At the DFT-r2SCAN level, LaC6N9 in Cmcm, no. 63 shows a rms displacement along one axis at 0 K (La) of 0.038 Å, a rms displacement along one axis at 0 K (C) of 0.068 Å and a rms displacement along one axis at 0 K (N) of 0.078 Å.

According to r2SCAN+rVV10, Cd5SeS4 in R3m, no. 160 has a rms displacement along one axis at 0 K (Cd) of 0.047 Å, a rms displacement along one axis at 0 K (Se) of 0.047 Å and a rms displacement along one axis at 0 K (S) of 0.054 Å.

According to DFT-r2SCAN, Tm2Ti2O7 in Fd-3m, no. 227 has a rms displacement along one axis at 0 K (Tm) of 0.040 Å, a rms displacement along one axis at 0 K (Ti) of 0.045 Å and a rms displacement along one axis at 0 K (O) of 0.056 Å.

At the DFT-r2SCAN level, Rh2S3 in R-3c, no. 167 shows a rms displacement along one axis at 0 K (Rh) of 0.032 Å and a rms displacement along one axis at 0 K (S) of 0.043 Å.

At the r2SCAN+rVV10 level, Sr2Ca2Sb2O in I4/mmm shows a rms displacement along one axis at 0 K (Sr) of 0.045 Å, a rms displacement along one axis at 0 K (Ca) of 0.050 Å, a rms displacement along one axis at 0 K (Sb) of 0.038 Å and a rms displacement along one axis at 0 K (O) of 0.064 Å.

According to r2SCAN+U, Ba2CoRuO6 in C2/m, no. 12 has a rms displacement along one axis at 0 K (Ba) of 0.037 Å, a rms displacement along one axis at 0 K (Co) of 0.037 Å, a rms displacement along one axis at 0 K (Ru) of 0.030 Å and a rms displacement along one axis at 0 K (O) of 0.057 Å.

According to DFT-r2SCAN, CaLa2TiO6 in P21/c, no. 14 has a rms displacement along one axis at 0 K (Ca) of 0.043 Å, a rms displacement along one axis at 0 K (La) of 0.035 Å, a rms displacement along one axis at 0 K (Ti) of 0.039 Å and a rms displacement along one axis at 0 K (O) of 0.060 Å.

According to DFT-r2SCAN, HfCr2 in Fd-3m has a rms displacement along one axis at 0 K (Hf) of 0.030 Å and a rms displacement along one axis at 0 K (Cr) of 0.041 Å.

At the DFT-r2SCAN level, CaPtSn in Pnma, no. 62 shows a rms displacement along one axis at 0 K (Ca) of 0.052 Å, a rms displacement along one axis at 0 K (Pt) of 0.034 Å and a rms displacement along one axis at 0 K (Sn) of 0.037 Å.

At the r2SCAN+rVV10 level, RbSc5Te8 in C2/m, no. 12 shows a rms displacement along one axis at 0 K (Rb) of 0.072 Å, a rms displacement along one axis at 0 K (Sc) of 0.050 Å and a rms displacement along one axis at 0 K (Te) of 0.040 Å.

At the r2SCAN+U level, FeGeF6 in P-1, no. 2 shows a rms displacement along one axis at 0 K (Fe) of 0.044 Å, a rms displacement along one axis at 0 K (Ge) of 0.037 Å and a rms displacement along one axis at 0 K (F) of 0.064 Å.

At the DFT-r2SCAN level, AgCr2S4 in Fd-3m shows a rms displacement along one axis at 0 K (Ag) of 0.043 Å, a rms displacement along one axis at 0 K (Cr) of 0.045 Å and a rms displacement along one axis at 0 K (S) of 0.050 Å.

According to r2SCAN+rVV10, Bi2SeS2 in R-3m, no. 166 has a rms displacement along one axis at 0 K (Bi) of 0.037 Å, a rms displacement along one axis at 0 K (Se) of 0.046 Å and a rms displacement along one axis at 0 K (S) of 0.056 Å.

According to r2SCAN+rVV10, Cd2Sn2As3P in C2, no. 5 has a rms displacement along one axis at 0 K (Cd) of 0.047 Å, a rms displacement along one axis at 0 K (Sn) of 0.040 Å, a rms displacement along one axis at 0 K (As) of 0.043 Å and a rms displacement along one axis at 0 K (P) of 0.051 Å.

At the DFT-r2SCAN level, B2 YbIn shows a rms displacement along one axis at 0 K (Yb) of 0.040 Å and a rms displacement along one axis at 0 K (In) of 0.044 Å.

At the DFT-r2SCAN level, CaCu2Ge2 in I4/mmm, no. 139 shows a rms displacement along one axis at 0 K (Ca) of 0.051 Å, a rms displacement along one axis at 0 K (Cu) of 0.048 Å and a rms displacement along one axis at 0 K (Ge) of 0.042 Å.